compound & symmetry & theory & bulk modulus [GPa] \\
\hline
MnCoGa intermetallic & I4mm & PET-OMat-S (machine-learned potential) & 132 \\